First-principles data

We ran r2SCAN+rVV10 on Rh3Pb2S2 in #12 and found that its unscreened plasma frequency along a is 2.49 eV, its ħω_p,b is 2.29 eV, its plasma frequency for light polarized along c is 1.86 eV and its ω_p (maximum over directions) is 2.62 eV. We ran r2SCAN+rVV10 on alpha-CoI2 and found that its ρ is 5.66 g cm⁻³, its energy relative to competing phases is 16 meV atom⁻¹ and its atomisation energy per atom is 2.88 eV/atom. Experimentally, it has a density of 5.68 g/cm³ (α) and a cohesive energy of 2.52 eV per atom (heats of formation). When ordered CdTe0.25Se0.75 in #215 is calculated with DFT-HSE06, the calculated band gap is 1.40 eV. We ran r2SCAN+DMFT at 600 K with a fixed double counting on Fe4CoSiB2 in #140 and found that its relative change in resistivity for a tenfold reduction in the assumed scattering rate is 14 % and its paramagnetic DMFT electronic thermal conductivity at 600 K is 11.8 W m-1 K-1. We ran DFT-r2SCAN on BaBi2O6 in #162 and found that its aa component of the lattice thermal conductivity tensor at 300 K (BTE with r2SCAN force constants) is 4.95 W m-1 K-1, its lattice thermal cond. κ_latt ∥ b (T = 300 K, r2SCAN, Boltzmann eq.) is 4.95 W m-1 K-1, its κ_L,c(300 K) from DFT (r2SCAN) + phonon BTE is 2.61 W m-1 K-1, its phonon mean-free-path at a normalised accumulated thermal conductivity of 0.5 at 300 K (Peierls–Boltzmann equation, r²SCAN) is 22.1 nm, its average LTC at 300 K excluding isotope scattering, from r2SCAN Boltzmann transport calculations is 4.18 W m-1 K-1 and its r2SCAN BTE 4ph share of heat-carrying phonon scattering at T = 300 K is 6.5 %. When Zr12AgAl3 in #123 is calculated with DFT-r2SCAN, the ρ is 6.33 g cm⁻³, the energy relative to competing phases is 26 meV atom⁻¹, the atomisation energy per atom is 5.34 eV/atom and the D(E_F) is 0.91 per eV per atom. We ran strained cells' levels (r2SCAN, without spin-orbit coupling) on Ba2AgScO4 in #123 and found that its electron deformation potential is 2.0 eV. We ran r2SCAN+rVV10 on ordered Hg0.5Cd0.5S in #156 and found that its ρ is 6.18 g cm⁻³, its energy relative to competing phases is 25 meV atom⁻¹ and its atomisation energy per atom is 2.55 eV/atom. We ran Boltzmann equation in PET-OMat, on a structure that the potential relaxed and DFT didn't on EuY2O4 in #62 (temperature: 300, grain: 20) and found that its MLIP-BTE fraction of phonon thermal conductivity arising from intermode tunneling at 300 K is 13.81 %, its four-phonon scattering rate normalized to the total rate for heat-carrying phonons at 300 K (BTE with MLP force constants) is 10.8 %, its phonon mean free path at 50% cumulative lattice thermal conductivity at 300 K (BTE, machine-learning potential) is 8.1 nm, its a-axis lattice thermal conductivity at 300 K (BTE, machine-learned potential) is 1.79 W m-1 K-1, its phononic thermal conductivity κ_ph parallel to the crystallographic b axis at 300 K from the BTE with a machine learning potential (MLP) is 5.06 W m-1 K-1 and its MLIP-based BTE lattice thermal conductivity along c at 300 K is 1.94 W m-1 K-1. We ran HSE06, on the structure from r2SCAN+rVV10 on Ca4MnSe5 in #82 and found that its high-frequency dielectric constant ε_∞ is 3.86. When RbSnP in #186 is calculated with PBEsol, with the gap widened to HSE06's, the ε_∞ (scissor-corrected to the HSE06 gap) is 8.1 and the static dielectric constant with the band gap corrected to the HSE06 value is 11.1. When tetradymite-type Sb2Te2Se (temperature: 300) is calculated with HSE06+D3, the relative weight of the four-phonon channel in the scattering of phonons that carry heat, from HSE06-based Boltzmann transport at 300 K is 9.5 % and the MFP below which phonons contribute 50% of κ_lat at 300 K (HSE06, BTE) is 21.6 nm.